Simulation summary

MnP-type PdSi (Pnma), (010) slab, 6.9 Å film; PBE (remark: doubtful: it includes the strain energy of another functional's geometry); γ<sub>surf</sub>: 1.39 J/m2
AlAg (P4/mmm), neutral Ag vacancy (VAg) (next to 8 Ag and 4 Al), 24-atom cell, Ag-rich; SevenNet-0 (machine-learned potential); E<sub>form</sub>: 0.54 eV
MoSeTe (P3m1), sheet, 1 layer; rev-vdW-DF2; m<sub>h</sub>* (harmonic average over directions): 0.851 m0
BeTiB (P-6m2), neutral Ti vacancy (VTi), 24-atom cell; PBE; N(E) within ~0.4 eV of E<sub>F</sub>: 0.488 states/eV per atom
TiO2, (100) film, about 14 Å thick, with S for the outermost O; PBEsol; computed VBM–CBM gap: 0.00 eV
rocksalt HfN (Fm-3m), (110) slab, 9.6 Å film; PBE; γ<sub>surf</sub>: 2.60 J/m2
SnSi<sub>3</sub>GeC<sub>3</sub> (Cm); r2SCAN; cell volume per atom: 14.2 Å³ per atom
ordered Si<sub>0.5</sub>Ge<sub>0.5</sub> (I-4m2), (100) slab, 3.9 Å film, hydrogen-capped; PBEsol; electron affinity (EA): 3.02 eV
ordered Ta<sub>0.5</sub>Nb<sub>0.5</sub>Al<sub>3</sub> (C2/m), neutral Al vacancy (VAl) (next to 8 Al, 3 Nb and 1 Ta), 24-atom cell; PBE; average outward breathing displacement of the defect's nearest neighbours: -0.054 Å; greatest distance moved by any host atom: 0.132 Å
GaBP2 (P-4m2), (100) surface, 5.3 Å film; r2SCAN+rVV10; electron work function: 5.41 eV
W<sub>3</sub>GeSi<sub>5</sub> (Fmm2); PBEsol; cell length a: 4.561 Å; length of lattice vector b: 13.68 Å; cell length c: 7.885 Å
YScSi<sub>2</sub>O<sub>7</sub> (C2), Bi substitutional on Si (BiSi), 1 in 6; PBEsol; substitution energy: 7.85 eV
Cd<sub>2</sub>AlGa<sub>3</sub>Se<sub>8</sub> (C2); PET-OMat-S+D3(BJ) (machine-learned potential); bulk modulus B: 38 GPa
GaS (R-3m), sheet, 1 layer; PET-OMAD-S+D3(BJ) (machine-learned potential); energy of cleavage: 0.45 J/m2
SnGe<sub>2</sub>C<sub>3</sub> (Imm2), (010) slab, 10.0 Å film, hydrogen-capped; r2SCAN; electron affinity (EA): 2.20 eV
Pt<sub>3</sub>Ni<sub>5</sub>Ge<sub>2</sub>Si<sub>2</sub> (P3m1), Zn substitutional on Pt (ZnPt) (next to 3 Ge, 3 Ni, 3 Pt and 1 Si), 16.7% Zn; PBEsol; cell length a: 3.941 Å; cell length c: 11.37 Å; ⟨d⟩ from the doped site to its 10 NNs: 2.620 Å; per-atom volume change ΔV/V<sub>0</sub>: -1.055 %
In<sub>2</sub>GaP<sub>3</sub> (I-4m2), (100) slab, 8.2 Å film; PBE; ionisation energy: 5.20 eV
TiAgAl<sub>2</sub> (P4/mmm); EAM (force field) (remark: doubtful: it relaxed to a cell whose proportions differ from the given one's by over 8%); cell volume per atom: 17.3 Å³ per atom
CuO (P6<sub>3</sub>mc), Ga substitutional on Cu (GaCu), 25% Ga; LDA (VWN) (remark: doubtful); N(E) within ~0.4 eV of E<sub>F</sub>: 0.664 states/eV per atom
GaAlP2 (R3m), neutral P vacancy (next to 1 Al and 3 Ga), 28-atom cell; PBE (remark: doubtful); net magnetic moment of the simulation cell (spin only): 0.971 Bohr magnetons
Ge<sub>2</sub>N<sub>2</sub>O (Cm), P substitutional on O (PO), 1 in 6; HSE06@PBE; computed highest occupied to lowest unoccupied eigenvalue gap: 2.083 eV; net magnetic moment of the simulation cell (spin only): 1 Bohr magnetons; maximum site-projected spin moment: 0.302 Bohr magnetons
Pt<sub>3</sub>SSe<sub>5</sub> (P31m); PBE (remark: doubtful: it includes the strain energy of another functional's geometry); heat of formation: -0.35 eV atom⁻¹
MgGeO2 (P21/m); PBE; static relative permittivity: 10.6
Mn<sub>2</sub>HgS<sub>3</sub> (Imm2), (100) slab, 6.1 Å film; revPBE; ionisation energy: 4.27 eV